DFT results

tetragonal InN₃W (space group I-42d, #122) by DFT (r2SCAN) -> V/N 16.7 Å³ per atom
orthorhombic HfLaO₅Y (space group Pbca, #61), spin-restricted by r2SCAN+rVV10 -> computed VBM–CBM gap 4.80 eV
tetragonal Fe₈Ge₂Si₉ (space group P-4c2, #116) by DFT (r2SCAN) -> maximum atomic magnetic moment μ_max 2.46 Bohr magnetons, spontaneous magnetization 0.00 T, min(E_non-FM) − EFM -6 meV per magnetic atom
monoclinic BLa₇ (space group P2₁/c, #14) by DFT (r2SCAN) -> computed VBM–CBM gap 0.00 eV
O'3-NaNiO₂ by DFT (r2SCAN) -> theoretical density 4.83 g/cc, energy above the lowest-energy combination of other phases -24 meV/atom, cohesive energy Ec 4.26 eV atom⁻¹ [expt.: density = 4.72 g/cm³ (monoclinic low-temperature form)]
orthorhombic AgB₂Fe₂Ni₃O₁₀ (space group Pbam, #55) by hybrid DFT (HSE06) -> computed VBM–CBM gap 1.94 eV
tetragonal BaCN₂ (space group I4/mcm, #140) by DFT (r2SCAN) -> theoretical density 4.51 g/cc, energy above the lowest-energy combination of other phases -430 meV/atom, cohesive energy Ec 5.75 eV atom⁻¹ [expt.: BaCN2 (orthorhombic, Pn21a or Pnma): density = 3.11 g/cm³ (single crystal, X-ray density, X-ray diffraction)]
rhombohedral BiCuNaO₆Ta (space group R3, #146) by hybrid DFT (HSE06) -> computed VBM–CBM gap 1.91 eV